Computed values

Task: estimate the EAM (force field) result for PdNi2 (space group P-3m1, No. 164).
Answer: lowest optical phonon frequency at Γ (imaginary shown as negative) 83.84 cm-1

Task: estimate the PET-OMat-S (machine-learned potential) result for Cr3Fe2 (space group C2/m, No. 12).
Answer: lowest optical phonon frequency at Γ (imaginary shown as negative) 150.6 cm-1